Within DFT (r2SCAN), AlGaP2Se4Te4 [P1, no. 1] (uniaxial strain ε = +0.5% along [100]) is found to have an electron band mass of 0.62 m_e.

Within optB88-vdW, C7H10NO5P [P-1, no. 2] is found to have an electron band mass of 3.01 m_e.

As6Ga5In2P [R3m, no. 160] was studied in DFT (r2SCAN), where its electron band mass equals 0.04 m_e.

HfO4Si [Cmmm, no. 65] was studied in mBJ, where its electron band mass equals 0.61 m_e.

Within DFT (r2SCAN), BeTe2Zn [Pm, no. 6] (Pm configuration, 58% heteroatomic pairs) is found to have an electron band mass of 0.40 m_e.

Ag2LiRbSe2 [C2/m, no. 12] was studied in HISS+SOC, where its electron band mass equals 0.52 m_e.

Within DFT-PBEsol, Cu4MnS7Si2 [C2, no. 5] is found to have an electron band mass of 2.42 m_e.

Within r2SCAN+D3(BJ), C6H13ClN2 [Cmc21, no. 36] (pressure: 1 GPa) (remark: doubtful: two programs disagree under rVV10) is found to have an electron band mass of 1.18 m_e.

HgZrF6 [P-31c] was studied in SG4 (remark: doubtful: it relaxed to a cell whose proportions differ from the given one's by over 8%), where its electron band mass equals 0.91 m_e.

Within DFT-PBEsol, BeGe2N4Zn [Aem2, no. 39] is found to have an electron band mass of 0.23 m_e.

Within DFT-PBEsol, double perovskite Cs2NaScCl6 [Fm-3m] is found to have an electron band mass of 2.67 m_e.

F5P [P4/n, no. 85] was studied in HSE06+D3, where its electron band mass equals 0.85 m_e.